{"compound": "orthorhombic As2TaW", "space_group": "#38", "method": "MS-B86bl", "remark": "doubtful: it includes the strain energy of another functional's geometry", "energy of mixing from WAs and TaAs in the Cmcm structure [meV/atom]": 9.569}